We ran HSE06 on r2SCAN geometries on an In atom (with a share of the trapped electrons; neighbours O at 2.03, 2.12 and 2.18 Å; nearest metal Ga at 2.83 Å; 3.03 Å from the defect) at interstitial H (charge -1; as a hydroxyl; nearest metals Ga at 2.6 Å, In at 2.9 Å, In at 3.0 Å, Ga at 3.8 Å and Zn at 3.8 Å) in low-density a-InGaZnO4 (ρ = 4.75 g/cm³) (remark: such values missed their lab check, which had only other elements; a learned potential made the glass; metals trap two of the electrons, and in HSE06 such forms are almost never as stable as charge +1) and found that its C_Q(¹¹⁵In) is -260 MHz and its asymmetry parameter of the nuclear quadrupole interaction is 0.83.